{"formula": "Am3O3S", "sg": "R-3", "xc": "r2SCAN", "d_NN(Am–O) [angstrom]": 2.32, "d_NN(Am–S) [angstrom]": 2.95}
{"formula": "NiO8PbS2", "sg": "C2/m", "xc": "r2SCAN+U", "d_NN(S–O) [angstrom]": 1.45, "d_NN(Ni–O) [angstrom]": 2.01, "d_NN(Pb–O) [angstrom]": 2.60}
{"formula": "PbCuInCl6", "sg": "P-31c", "xc": "r2SCAN+rVV10", "d_NN(Cu–Cl) [angstrom]": 2.50, "d_NN(In–Cl) [angstrom]": 2.53, "d_NN(Pb–Cl) [angstrom]": 2.90}
{"formula": "Ni15GaSb4", "sg": "P4/mmm", "xc": "r2SCAN", "d_NN(Ni–Ga) [angstrom]": 2.50, "shortest Ni–Ni distance [angstrom]": 2.50, "d_NN(Ni–Sb) [angstrom]": 2.58}
{"formula": "La2PdPtGe4", "sg": "Amm2", "xc": "r2SCAN", "d_NN(Pt–Ge) [angstrom]": 2.46, "d_NN(Pd–Ge) [angstrom]": 2.47, "d_NN(La–Ge) [angstrom]": 3.28}
{"formula": "NpO5P", "sg": "Pnma", "xc": "r2SCAN", "d_NN(P–O) [angstrom]": 1.53, "d_NN(Np–O) [angstrom]": 2.04}
{"formula": "MgOSc4", "sg": "C2/c", "xc": "r2SCAN", "d_NN(Sc–O) [angstrom]": 2.22, "d_NN(Sc–Mg) [angstrom]": 3.20}
{"formula": "Ta3AuC2", "sg": "P63/mmc", "xc": "r2SCAN", "d_NN(Ta–C) [angstrom]": 2.14, "d_NN(Ta–Au) [angstrom]": 2.89}
{"formula": "Ba3ZnO", "sg": "Pm-3m", "xc": "r2SCAN+rVV10", "d_NN(Ba–O) [angstrom]": 2.71, "d_NN(Ba–Zn) [angstrom]": 3.84}
{"formula": "CoFe3", "sg": "Cmme", "xc": "r2SCAN", "d_NN(Fe–Co) [angstrom]": 2.43, "shortest Fe–Fe distance [angstrom]": 2.47}
{"formula": "Sr2AlHO3", "sg": "I4mm", "xc": "r2SCAN", "d_NN(Al–O) [angstrom]": 1.85, "d_NN(Al–H) [angstrom]": 2.38, "d_NN(Sr–H) [angstrom]": 2.49, "d_NN(Sr–O) [angstrom]": 2.53}
{"formula": "Au4Cu3Pt", "sg": "C2/m", "xc": "r2SCAN", "d_NN(Cu–Au) [angstrom]": 2.66, "d_NN(Pt–Cu) [angstrom]": 2.80}